## pyrochlore lutetium pyrogermanate, point defect Cu_{i}
r²SCAN, against HSE06's band edges results
donor energy level below the bottom of the conduction band: 0.38 eV
energy of the defect's acceptor level (E_VBM = 0): 4.96 eV
depth of the defect's deepest level from the nearer band edge: 1.76 eV

## germanium disulfide-II, point defect P_{S}
r²SCAN+rVV10, against HSE06's band edges results
donor energy level below the bottom of the conduction band: 2.91 eV
energy of the defect's acceptor level (E_VBM = 0): 1.85 eV
depth of the defect's deepest level from the nearer band edge: 1.72 eV
acceptor PL peak energy: 1.53 eV
defect capture barrier Eb (classical): 1.77 eV

## chalcopyrite beryllium silicon nitride (space group #122), point defect F_{i}
r²SCAN, against HSE06's band edges results
donor energy level below the bottom of the conduction band: 2.78 eV
energy of the defect's acceptor level (E_VBM = 0): 2.09 eV
depth of the defect's deepest level from the nearer band edge: 2.09 eV

## As2 Ga3 P1 (space group #36), point defect H_{i}
r²SCAN, against HSE06's band edges results
donor energy level below the bottom of the conduction band: 0.87 eV
energy of the defect's acceptor level (E_VBM = 0): 0.79 eV
depth of the defect's deepest level from the nearer band edge: 0.79 eV
E_f(H_i⁺, EF = E_VBM): 1.44 eV